{"compound": "ZrSnTe4", "space_group": "Cmc2_1", "system": "two-dimensional (2D) nanosheet, 1-layer slab", "method": "r2SCAN+D3(BJ)", "remark": "doubtful: two programs disagree under rev-vdW-DF2", "me* [m₀]": 0.50}
{"compound": "SnZnSe2", "space_group": "P6_3mc", "method": "r2SCAN+D3(BJ)", "me* [m₀]": 0.40}
{"compound": "B3P2N", "space_group": "Cmcm", "method": "MGGAC", "me* [m₀]": 0.48}
{"compound": "ordered Mg0.4Zn0.6O", "space_group": "C2", "method": "DFT (PBEsol)", "me* [m₀]": 0.24}
{"compound": "Zr2GeSiO8", "space_group": "P2/m", "method": "DFT (PBEsol)", "me* [m₀]": 0.47}
{"compound": "Ba2MgBi2", "space_group": "Cmc2_1", "method": "DFT (PBEsol)", "me* [m₀]": 0.09}
{"compound": "CaSn2Te3", "space_group": "Immm", "method": "MS1", "me* [m₀]": 0.11}
{"compound": "Zr2N2O", "space_group": "I4/mmm", "method": "r2SCAN+D3(BJ)-ATM", "remark": "doubtful", "me* [m₀]": 0.37}
{"compound": "Cd10S2Te3Se5", "space_group": "Pm", "method": "DFT (r2SCAN)", "me* [m₀]": 0.10}
{"compound": "CsKMgSnS4", "space_group": "I222", "method": "DFT (PBEsol)", "me* [m₀]": 0.36}
{"compound": "SrAgAuSnS4", "space_group": "C2", "method": "hybrid DFT (HSE06)", "me* [m₀]": 0.35}
{"compound": "ordered MgGeSb0.5As1.5", "space_group": "C2", "method": "DFT (PBEsol)", "me* [m₀]": 0.06}